Computed values

1. Sc2ZnGa9 in P4/mmm: r2SCAN meta-GGA mean Bader charge (Sc) 1.42 e, mean Bader charge (Zn) 0.17 e, mean Bader charge (Ga) -0.33 e
2. Ca4Ag2ZnIn in R-3m: r2SCAN meta-GGA permittivity at 633 nm (ε1) -4.6, permittivity at 633 nm (ε2) 3.4